Computed values

compound	symmetry	system	functional	mean O–B distance (defect O to 2 B neighbours) [Å]
h-BN	P63/mmc	O on N's site next to a vacancy of B, at the measured lattice, charge 0, C2v symmetry	RPBE	1.394